Calculated properties

C14H24Pb2 in C2/m was studied in r²SCAN+D3(BJ), where its effective mass of electrons equals 2.17 m_0.

Within r²SCAN+D3(BJ), SiCl4 in I-43m is found to have an effective mass of electrons of 0.76 m_0.

Within PBEsol, MoSrTeO₆ in P312, No. 149 (keeping the SrMnTeO₆ lattice) is found to have an effective mass of electrons of 2.27 m_0.

YSO in Cm was studied in r2SCAN (remark: doubtful), where its effective mass of electrons equals 1.84 m_0.

Mg4ZnSSe4 in P1 (-2% uniaxial strain along [001]) was studied in HSE06, where its effective mass of electrons equals 0.20 m_0.

Within r2SCAN, the titanium tin oxide TiSn₃O₈ in Immm, No. 71 ((001) biaxial strain, ε = +2%) (remark: doubtful) is found to have an effective mass of electrons of 0.47 m_0.

TiSSe in I2₁2₁2₁, No. 24 (uniaxially strained by +2% along [010]) was studied in LDA, where its effective mass of electrons equals 1.36 m_0.

Within EV93, the indium gallium aluminum nitride InGa₃Al₄N₈ in P3m1, No. 156 (uniaxially strained by +0.75% along [0001]) is found to have an effective mass of electrons of 0.33 m_0.

nitrogen in Immm, No. 71 (under 1.5 GPa) was studied in HSE06+D3 (remark: doubtful: two programs disagree under rev-vdW-DF2), where its effective mass of electrons equals 1.69 m_0.

Ga₂Te₂ClBr in Cm, No. 8 was studied in r²SCAN+rVV10+SOC, where its effective mass of electrons equals 0.33 m_0.

LaAsS₄ in I4₁/a, No. 88 was studied in r2SCAN, where its effective mass of electrons equals 0.58 m_0.

Within r2SCAN, CsGeO₆Cl in P312, No. 149 (uniaxially strained by +0.8% along [11-20]) is found to have an effective mass of electrons of 0.75 m_0.